DFT (r2SCAN) run on Σ3 (112)[1-10] symmetric tilt grain boundary in CsCl-type IrAl with interstitial O, 0.88 nm² per solute atom (remark: not checked against measurements) finished: minimum segregation energy over all sites, referenced to an interstitial site in bulk IrAl (negative = attractive) = -1.87 eV